γ-InSe (space group R3m) by rev-vdW-DF2 => net magnetic moment 0.00 μB per atom
ThPa3Co4Sn4 (space group P-62m) by r²SCAN => net magnetic moment 0.02 μB per atom
BaH2SeI2 (space group Pnma) by r²SCAN => net magnetic moment 0.00 μB per atom
ScZrBeAl3 (space group R-3m) by r²SCAN (remark: the magnetic order is undecided) => net magnetic moment 0.05 μB per atom
CaLu2Po4 (space group Cmmm) by r2SCAN+rVV10 => net magnetic moment 0.00 μB per atom
ScMo2B6 (space group C2/m) by PBEsol => net magnetic moment 0.00 μB per atom
Li3Co5O10 (space group C2/m) by r2SCAN+U => net magnetic moment 0.00 μB per atom
LaPSeS3 (space group P21/c) by r2SCAN+rVV10 => net magnetic moment 0.00 μB per atom
AgVO3 (space group R3c) by r2SCAN+rVV10 => net magnetic moment 0.00 μB per atom
BaAl2Ge2 (space group I4/mmm) by r²SCAN => net magnetic moment 0.00 μB per atom
SrMg2In2 (space group I4/mmm) by PBEsol => net magnetic moment 0.00 μB per atom
HfBr3 (space group P63/mcm) by rev-vdW-DF2 => net magnetic moment 0.00 μB per atom
HfSnO4 (space group Pnc2) by HSE06 => net magnetic moment 0.00 μB per atom
ReSi7 (space group P-43m) by r²SCAN => net magnetic moment 0.12 μB per atom
L10 NiZn by BEEF-vdW => net magnetic moment 0.00 μB per atom
K2Li(BF4)3 (space group P-3c1) by r2SCAN+rVV10 => net magnetic moment 0.00 μB per atom